Calculated properties

compound & symmetry & method & Cu 3d electron count per atom (filled states) & centre of gravity of the occupied Cu 3d states with respect to the top of the valence band [eV] & Ga 4s electron count per atom (filled states) & centre of gravity of the occupied Ga 4s states with respect to the top of the valence band [eV] & Ga 4p electron count per atom (filled states) & As 4s electron count per atom (filled states) \\
\hline
Ga$_{2}$CuAsSe$_{2}$ & Cmc2$_{1}$, #36 & r2SCAN & 9.8 & -2.20 & 1.1 & -7.49 & 1.7 & 1.6 \\